Task: estimate the r2SCAN meta-GGA result for Heusler Pd₂MnAl.
Answer: shear elastic modulus 40 GPa and E 111 GPa